a-InGaZnO4 (cooling rate 3 K/ps), Ga atom (neighbours O at 1.83, 1.84 and 1.88 Å; nearest metal Zn at 2.97 Å; 1.6 Å from the defect) with the most spin in its sphere at an O vacancy (charge +1; the missing O was bonded to 2 Ga and 1 Zn; nearest metals Ga at 1.6 Å, Zn at 1.7 Å, Ga at 2.1 Å, Zn at 3.6 Å and Zn at 3.6 Å) by r²SCAN (remark: a learned potential made the glass; this form is never the stable one in HSE06) => integrated s spin density within the atom's PAW sphere 0.075 electrons, p component of the local spin magnetization in the PAW sphere 0.102 electrons, local d spin magnetization in the PAW sphere 0.009 electrons